Computed values

With DFT-HSE06, we obtain for Nb2Ru in P-3m1 an elastic constant C33 of 353.1 GPa, an elastic constant C44 of 136.2 GPa, a Poisson's ratio νH in the Hill approximation of 0.305, a polycrystalline longitudinal elastic wave velocity vl of 6.242 km s⁻¹, a transverse acoustic velocity vT in polycrystalline form of 3.306 km s⁻¹ and a Debye temperature (elastic) of 435.5 K. Calculations on CoGe2Ir3 in P-6m2 with DFT-PBEsol yield a ΔEf of -0.04 eV/atom.